Computed values

Si3O6Se (No. 8) by r2SCAN+rVV10 → formation energy -2.67 eV/atom
CuMg2Se6 (No. 58) by r2SCAN+rVV10 → formation energy -0.64 eV/atom
Hf3TiB2C3 (P3m1) by r2SCAN → formation energy -1.03 eV/atom
SiSF8 (No. 11) by r2SCAN+rVV10 → formation energy -2.59 eV/atom
Ba2ScPaO6 (C2/m) by LDA → formation energy -3.70 eV/atom
Mg2Hg (R-3m) by r2SCAN → formation energy -0.10 eV/atom; vs experiment: Mg2Hg (phase not stated): formation enthalpy = -0.276 eV/atom (298 K, Knudsen effusion mass spectrometry)
chalcopyrite copper gallium ditelluride (No. 122) by HSE06 → formation energy -0.43 eV/atom; vs experiment: formation enthalpy = -168.2 kJ/mol, or -0.4358 eV/atom
iron palladium (No. 123) by r2SCAN → formation energy -0.12 eV/atom
Ti3C2Se (P-3m1) by PBEsol → formation energy -1.02 eV/atom
Nb3V3O8 (No. 11) by r2SCAN+U → formation energy -2.46 eV/atom
AuSbTe (No. 2) by r2SCAN+rVV10 → formation energy -0.11 eV/atom
Bi2O3 (P63mc) by r2SCANh → formation energy -1.18 eV/atom; vs experiment: Bi2O3 (monoclinic, P21/c): formation enthalpy = -574 kJ/mol (298 K)
Na2SnS3 (C2/m) by r2SCAN → formation energy -1.03 eV/atom
Rb2Cu2TiTe4 (No. 132) by r2SCAN+rVV10 → formation energy -0.83 eV/atom
Rb3TbF6 (I4/mmm) by r2SCAN → formation energy -3.46 eV/atom
NiCo2Se4 (No. 227) by r2SCAN → formation energy -0.36 eV/atom